DFT results

| formula | system | method | remark | adsorption energy, defined as E(adsorbate/surface) − E(surface) − E(free adsorbate) [eV] |
|---|---|---|---|---|
| NH2 adsorbate on the (0001) surface of α-quartz SiO2 with a geminal silanol coverage of 9.7 per nm² | coverage 0.70 × 10¹⁴ cm⁻², molecular state | rev-vdW-DF2//r2SCAN+rVV10 | the same calculation in r2SCAN+rVV10 missed its lab check | -0.43 |